[ωB97X-D3(BJ)] gaseous SiBr3OCHO: dipole moment = 1.56 D
[scalar-relativistic r2SCAN] two-atom system of uncharged Zn and Se in free space, for the lowest state found, signed by the polarity of the selenium end: dipole moment (0.6 Å apart) = 0.82 D, dipole moment (0.7 Å apart) = 0.45 D, dipole moment (0.8 Å apart) = 1.13 D, dipole moment (0.9 Å apart) = 0.42 D, dipole moment (1 Å apart) = -0.27 D, dipole moment (1.1 Å apart) = -0.90 D
[rev-vdW-DF2] gaseous SnBr4, from the crystal with space group P21/c, 4 formula units per primitive cell: dipole moment = 0.00 D, lowest harmonic wavenumber = 54 cm-1, mean Sn-Br bond length = 2.475 Å
[scalar-relativistic r2SCAN] two-atom system of uncharged Mg and Si in free space, for the lowest state found, signed by the polarity of the silicon end: dipole moment (1.4 Å apart) = -2.19 D, dipole moment (1.5 Å apart) = -2.56 D, dipole moment (1.6 Å apart) = -1.67 D, dipole moment (1.8 Å apart) = -2.33 D, dipole moment (2 Å apart) = -2.75 D, dipole moment (2.2 Å apart) = -3.04 D
[ωB97X-D3(BJ)] gaseous SiH2IOC(CH3)(CHC(CH3)(O)): dipole moment = 8.19 D
[ωB97M-V without VV10//ωB97X-D3(BJ)] gaseous CH3CO, name: acetyl radical: dipole moment = 2.57 D
[ωB97M-V without VV10//ωB97X-D3(BJ)] gaseous WHF5, name: pentafluorohydridotungsten: dipole moment = 0.73 D
[PBE0-D3(BJ)] gaseous SiI4: dipole moment = 0.00 D, HOMO energy = -7.71 eV, calculated HOMO-LUMO gap = 5.07 eV, zero-point energy = 10.8 kJ/mol, standard entropy at 298 K = 401 J/(mol K)
[rev-vdW-DF2] gaseous AlC12H27O3, the monomer of Al2(OtBu)6, from the crystal with space group P-1, 1 formula unit per primitive cell, hypothetical packing copied from the In analogue, an ordered model of a disordered crystal: dipole moment = 0.01 D, lowest harmonic wavenumber = 19 cm-1
[ωB97M-V without VV10//ωB97X-D3(BJ)] gaseous TiCl(NH2), name: amidochlorotitanium: dipole moment = 3.55 D
[ωB97X-D3(BJ)] gaseous SiH2FSiF3: dipole moment = 1.84 D
[ωB97M-V without VV10//ωB97X-D3(BJ)] gaseous WHF3, name: trifluorohydridotungsten: dipole moment = 0.73 D
[PBE0-D3(BJ)] gaseous InHMe2: dipole moment = 0.58 D, HOMO energy = -7.20 eV, calculated HOMO-LUMO gap = 5.99 eV, zero-point energy = 199.5 kJ/mol, standard entropy at 298 K = 337 J/(mol K), harmonic wavenumber of the strongest infrared band = 1764 cm-1
[PBE0-D3(BJ)] gaseous SiF3(OAc): dipole moment = 3.13 D, HOMO energy = -8.88 eV, calculated HOMO-LUMO gap = 8.19 eV, zero-point energy = 162.4 kJ/mol, standard entropy at 298 K = 387 J/(mol K), harmonic wavenumber of the strongest infrared band = 1260 cm-1
[PBE0-D3(BJ)] gaseous Hf(NMe2)3(O2CH): dipole moment = 0.52 D, HOMO energy = -6.05 eV, calculated HOMO-LUMO gap = 5.61 eV, zero-point energy = 703.5 kJ/mol, standard entropy at 298 K = 602 J/(mol K), harmonic wavenumber of the strongest infrared band = 2969 cm-1
[scalar-relativistic r2SCAN] two-atom system of uncharged H and Mo in free space, for the lowest state found, signed by the polarity of the molybdenum end: dipole moment (0.6 Å apart) = 0.49 D, dipole moment (0.7 Å apart) = 0.60 D, dipole moment (0.8 Å apart) = 0.71 D, dipole moment (0.9 Å apart) = 0.85 D, dipole moment (1 Å apart) = 1.00 D, dipole moment (1.1 Å apart) = 1.16 D
[ωB97M-V without VV10//ωB97X-D3(BJ)] gaseous CuCl(PH3), name: chloro(phosphine)copper: dipole moment = 7.84 D
[PBE0-D3(BJ)] gaseous Co(iPr-fmd)3, iPr-fmd: N,N'-diisopropylformamidinato: dipole moment = 0.65 D, HOMO energy = -5.31 eV, calculated HOMO-LUMO gap = 4.89 eV, zero-point energy = 1714.8 kJ/mol, standard entropy at 298 K = 860 J/(mol K), harmonic wavenumber of the strongest infrared band = 1669 cm-1
[PBE0-D3(BJ)] gaseous Cd(OEt)2: dipole moment = 1.76 D, HOMO energy = -7.12 eV, calculated HOMO-LUMO gap = 5.97 eV, zero-point energy = 364.2 kJ/mol, standard entropy at 298 K = 425 J/(mol K), harmonic wavenumber of the strongest infrared band = 1150 cm-1
[PBE0-D3(BJ)] gaseous SnH2(NHMe2): dipole moment = 4.58 D, HOMO energy = -5.57 eV, calculated HOMO-LUMO gap = 4.76 eV, zero-point energy = 281.4 kJ/mol, standard entropy at 298 K = 352 J/(mol K), harmonic wavenumber of the strongest infrared band = 1671 cm-1
[PBE0-D3(BJ)] gaseous GaH2I: dipole moment = 1.65 D, HOMO energy = -7.46 eV, calculated HOMO-LUMO gap = 5.47 eV, zero-point energy = 36.4 kJ/mol, standard entropy at 298 K = 284 J/(mol K), harmonic wavenumber of the strongest infrared band = 727 cm-1
[PBE0-D3(BJ)] gaseous [AlMe2F]2: dipole moment = 0.00 D, HOMO energy = -7.71 eV, calculated HOMO-LUMO gap = 7.30 eV, zero-point energy = 391.6 kJ/mol, standard entropy at 298 K = 476 J/(mol K), harmonic wavenumber of the strongest infrared band = 719 cm-1
[PBE0-D3(BJ)] gaseous Ru(PhEt)(tBu-dad), PhEt: ethylbenzene, tBu-dad: 1,4-di-tert-butyl-1,4-diazabutadiene: dipole moment = 1.03 D, HOMO energy = -4.37 eV, calculated HOMO-LUMO gap = 3.59 eV, zero-point energy = 1183.7 kJ/mol, standard entropy at 298 K = 634 J/(mol K), harmonic wavenumber of the strongest infrared band = 1248 cm-1
[ωB97M-V without VV10//ωB97X-D3(BJ)] gaseous SiCl2(OSiH3), name: dichloro(siloxo)silicon: dipole moment = 1.32 D